Computed values

R3c-LiTaO3, 180° wall on (10-10), the X wall by HSE06 on r2SCAN+rVV10 geometries (remark: not checked against measurements; the cell's two walls differ) => domain-wall migration barrier per unit area 10.9 mJ/m²